Calculated properties

amorphous In-Ga-Zn oxide (In:Ga:Zn = 4:2:3), O atom (bonded to 3 In and 1 Zn; 2.89 Å from the defect) at an O vacancy holding one H (charge +1; as H on metal; the missing O was bonded to 1 In, 1 Ga and 1 Zn; nearest metals Ga at 1.8 Å, In at 2.1 Å, Zn at 2.4 Å, In at 3.2 Å and Zn at 3.3 Å) / DFT (r2SCAN) (remark: such values missed their lab check; a learned potential made the glass) / quadrupole coupling C_Q of ¹⁷O -1.33 MHz / field-gradient asymmetry η 0.83
wurtzite AlN containing 4.17 at.% boron relative to total cations, (0001) growth plane, 0% biaxial strain, disorder represented by a single quasi-random Al46B2N48 supercell / r2SCAN+rVV10 (remark: this method missed its lab check) / electromechanical coupling kt² 6.2 %
isolated neutral Al–As atom pair, lowest-lying state found, central collision (b = 0), energy in the centre-of-mass frame / scalar-relativistic Hartree-Fock (remark: not checked against measurements) / distance of closest approach (at 1000 eV) 0.475 Å / distance of closest approach (at 3000 eV) 0.3144 Å
amorphous SiO2 surface bearing 4.1 OH groups per nm², full inhibitor layer of acetic acid (bound by AcOH + OH* → C2H3O2* + H2O), supercell area 1.45 nm², surface density 3.4 molecules per nm² / ωB97M-V//r2SCAN+rVV10 (remark: r2SCAN+rVV10 missed its lab check on layers' densities and losses; one patch of a glass that a learned potential made; the slab has a lower form) / mean reaction energy per molecule 0.03 eV / reaction energy of putting back the most weakly held molecule 0.06 eV
Al(N(CH3)2)Cl2* decomposition to Al(N(CH3)2)Cl* + Cl* over the Al/Sc-terminated (111) surface of Al3Sc / optB88-vdW//rev-vdW-DF2 (remark: the same calculation in rev-vdW-DF2 missed its lab check) / activation barrier from the adsorbed reactant 0.33 eV / energy of the transition state relative to the gas-phase reactant -1.78 eV
rhombohedral BaTiO3 (R3m, rhombohedral), boron replacing titanium / DFT (r2SCAN) (remark: this charge state isn't settled) / local moment on the B atom (charge +2, in its PAW sphere) -0.01 μB
one Fe atom on a defect-free, freestanding hexagonal SiO2 bilayer, as adsorbed, periodic sheet model with 84 atoms / r2SCAN+rVV10 / highest filled level relative to the vacuum (on the atom's side) -4.11 eV / lowest empty level relative to the vacuum (on the atom's side) -2.80 eV
amorphous InGaZnO_x (In/Ga/Zn molar ratio 5/1/6), Zn atom (bonded to 5 O; 3.71 Å from the defect) at an O vacancy holding two H (charge 0; as two H on metals; the missing O was bonded to 1 In, 1 Ga and 1 Zn; nearest metals Zn at 1.9 Å, Ga at 1.9 Å, In at 2.3 Å, Zn at 3.4 Å and Zn at 3.5 Å) / DFT (r2SCAN) (remark: such values missed their lab check; a learned potential made the glass) / quadrupole coupling C_Q of ⁶⁷Zn -14.7 MHz / field-gradient asymmetry η 0.70
CH3C(O)2CHC(CH3)O* + O* → CH3C(O)2CHC(CH2)O* + OH* step on the (110) surface of Mo / harmonic transition-state theory on optB88-vdW//rev-vdW-DF2 (remark: the same calculation in rev-vdW-DF2 missed its lab check on barriers; the barrier may be too low, as DFT didn't follow the whole path) / log10 of the forward rate constant in s⁻¹ (200 °C, per site at unit coverages) 0.2 / log10 of the forward rate constant in s⁻¹ (300 °C, per site at unit coverages) 2.4 / log10 of the forward rate constant in s⁻¹ (400 °C, per site at unit coverages) 3.9 / log10 of the backward rate constant in s⁻¹ (300 °C, per site at unit coverages) 8.5
gaseous BH2(NEt2), name: (diethylamino)borane / binary-encounter-Bethe (BEB) theory on Hartree-Fock orbitals with an ωB97M-V threshold (remark: not checked against measurements) / peak total electron-impact ionization cross section 15.0 Å² / electron energy at the peak of the ionization cross section 76 eV
NiSi2 (Fm-3m, cubic), platinum replacing nickel / DFT (r2SCAN) (remark: not checked against measurements; the real crystal may never be dilute in its defects) / formation energy relative to that of Pt's most stable site (extreme Ni-rich limit, where a native defect costs no energy) 0.40 eV / formation energy relative to that of Pt's most stable site (extreme Si-rich limit, where a native defect costs no energy) 0.00 eV / formation energy relative to that of Pt's most stable site (chemical potentials midway between their two extremes) 0.00 eV
ferroelectric orthorhombic HfO2, bromine interstitial defect, in the lowest-energy configuration along its migration path / hybrid DFT (HSE06) (remark: a rival form or path lies close; not checked against measurements) / relaxation volume (charge +1, Fermi level at the valence band top) 19.7 Å³ / relaxation volume (charge +1, Fermi level at the conduction band bottom) 21.1 Å³
a shorted capacitor of polar (Pca21) HfO2 (001) between C-ended TaC(111) electrodes, 8 cation planes thick, rock-salt TaC strained to fit the film, single domain, polarization counted from cubic fluorite, at the interface that the polarization points away from / r2SCAN+rVV10 (remark: not checked against measurements; an electrode reconstructed; an interface reacted) / areal density of contacts from the film's O to the electrode's C 5.1 per nm² / shortest length of contacts from the film's O to the electrode's C 1.30 Å / mean length of contacts from the film's O to the electrode's C 1.34 Å / areal density of contacts from the film's O to the electrode's Ta 8.9 per nm² / shortest length of contacts from the film's O to the electrode's Ta 2.06 Å / mean length of contacts from the film's O to the electrode's Ta 2.18 Å
bare InP (110) surface, reaction H2S(g) → SH* + H* (dissociative adsorption; SH goes to the In atom and H to the P atom) at two bonded surface atoms (bare In and bare P), simulation box cross-sectional area: 1.47 nm2 / transition-state theory on HSE06-D3(BJ)//r2SCAN+rVV10 (remark: r2SCAN+rVV10 missed its lab check on barriers) / log10 of the rate of crossing the barrier in s⁻¹ (from the gas at 1 Torr, per free site, 400 °C) 2.8 / log10 of the rate of crossing the barrier in s⁻¹ (from the gas at 1 Torr, per free site, 550 °C) 2.8 / log10 of the rate of crossing the barrier in s⁻¹ (from the gas at 1 Torr, per free site, 700 °C) 2.9 / log10 of the rate constant of crossing the barrier in s⁻¹ (from the adsorbed state, 400 °C) 6.6 / log10 of the rate constant of crossing the barrier in s⁻¹ (from the adsorbed state, 550 °C) 7.8 / log10 of the rate constant of crossing the barrier in s⁻¹ (from the adsorbed state, 700 °C) 8.6
bare Si(100) in the p(2×2) buckled-dimer reconstruction, S atom (in CH3S; bonded to C, and to Si of the surface) of reacted MeSH (split into CH3S (on Si) and H (on Si)), surface coverage 0.85 nm⁻² / r2SCAN on r2SCAN+rVV10 geometries (remark: other products may be lower) / Bader charge of S (ground state) -0.67 e / Bader charge of S (with the core hole, counting its charge) -0.38 e / adsorbate's gain of Bader electrons with the core hole (which overstates the charge transfer) 0.34
a free-standing (111) film of 5 cation layers cut from polar orthorhombic (Pca21) Hf0.5Zr0.5O2, polar axis c, Hf and Zr in alternate planes, with 2 × (O replaced by 2 F) on each face per 45 Å² cell / r2SCAN+rVV10 (remark: not checked against measurements) / mean bond length in cation layer 1 (counted from the polarization's positive face) 2.125 Å / mean bond length in cation layer 2 (counted from the polarization's positive face) 2.133 Å / mean bond length in cation layer 3 (counted from the polarization's positive face) 2.132 Å / mean bond length in cation layer 4 (counted from the polarization's positive face) 2.128 Å / mean bond length in cation layer 5 (counted from the polarization's positive face) 2.097 Å
N(Si)2(Ga) dangling-bond defect near the interfaces of Si3N4 with the polar faces of GaN, Si3N4/GaN interface #1 (Ga-polar, (0001)), 1.4 Å on the amorphous Si3N4 side / hybrid DFT (HSE06) (remark: one site in one model; this method missed its lab check) / isotropic N-14 hyperfine coupling of the atom with the most spin (charge state 0) 34.6 MHz
LaF3 (bulk) (P-3c1), etch reaction LaF3(s) + 2 HBr(g) → LaFBr2(g) + 2 HF(g) / r2SCAN+rVV10 / overall reaction energy per atom removed 4.48 eV
amorphous InGaZnO_x (In/Ga/Zn molar ratio 4/1/1), In atom (neighbours O at 2.06, 2.08, 2.12, 2.27 and 2.50 Å; nearest metal In at 3.19 Å; 2.26 Å from the defect) at an O vacancy (charge +1; the missing O was bonded to 3 In and 1 Zn; nearest metals In at 2.0 Å, In at 2.3 Å, Zn at 2.4 Å, In at 2.4 Å and Zn at 3.2 Å) / LAK on r2SCAN geometries (remark: a learned potential made the glass; it may ionize in a larger cell; this form is never the stable one in HSE06) / net s spin on the atom (in its PAW sphere) 0.011 electrons / net p spin on the atom (in its PAW sphere) 0.004 electrons / net d spin on the atom (in its PAW sphere) 0.005 electrons
CHCCHCO on Si-terminated CoSi2(111) / r2SCAN+rVV10//rev-vdW-DF2 (remark: the same calculation in rev-vdW-DF2 missed its lab check on binding energies) / harmonic free energy of adsorption at 10 Pa (200 °C) -1.97 eV / harmonic free energy of adsorption at 10 Pa (300 °C) -1.63 eV / harmonic free energy of adsorption at 10 Pa (400 °C) -1.31 eV
α-MoSi2 (I4/mmm), r2SCAN structure / HSE06 + Boltzmann transport with a constant mean free path (remark: not checked against measurements) / transverse orbital magnetoresistance Δρ/ρ (averaged over three axes, with field times mean free path at 100 T nm) 0.54 % / transverse orbital magnetoresistance Δρ/ρ (averaged over three axes, with field times mean free path at 1000 T nm) 35 % / longitudinal orbital magnetoresistance Δρ/ρ (averaged over three axes, with field times mean free path at 100 T nm) 0.009 % / longitudinal orbital magnetoresistance Δρ/ρ (averaged over three axes, with field times mean free path at 1000 T nm) 0.29 %
N on Se's site in free-standing monolayer WSe2 (2H) under 4% biaxial tension / dielectric-dependent range-separated hybrid r2SCAN / most stable charge with Fermi level in mid gap 0.00 e / highest stable charge 1 e / lowest stable charge -1 e
amorphous InGaZnO4 (cooled at 270 K/ps), Ga atom (neighbours O at 1.86, 1.87, 1.88 and 1.89 Å; nearest metal Ga at 3.10 Å; 4.35 Å from the defect) at an O vacancy holding one H (charge 0; as H on metal; the missing O was bonded to 2 In and 1 Ga; nearest metals In at 2.0 Å, Zn at 2.2 Å, Zn at 2.6 Å, Zn at 2.7 Å and Ga at 2.9 Å) / DFT (r2SCAN) (remark: not checked against measurements; a learned potential made the glass; it may ionize in a larger cell; this method's Ga and In couplings were 30 to 70% too small in two measured radicals; the isotropic part lacks core polarization) / isotropic ⁶⁹Ga hyperfine coupling 49.0 MHz / principal ⁶⁹Ga hyperfine value (smallest in size) 47.8 MHz / principal ⁶⁹Ga hyperfine value (middle in size) 48.1 MHz / principal ⁶⁹Ga hyperfine value (largest in size) 51.2 MHz
amorphous InGaZnO_x (In/Ga/Zn molar ratio 1/3/6), O atom (bonded to 4 Zn; 3.30 Å from the defect) at an O vacancy holding one H (charge -1; as H on metal; the missing O was bonded to 1 Ga and 3 Zn; nearest metals Ga at 1.8 Å, Zn at 1.9 Å, Zn at 2.2 Å, Zn at 2.6 Å and Zn at 3.3 Å) / HSE06 on r2SCAN geometries (remark: such values missed their lab check; a learned potential made the glass; metals trap two of the electrons, and in HSE06 such forms are almost never as stable as charge +1) / quadrupole coupling C_Q of ¹⁷O -1.48 MHz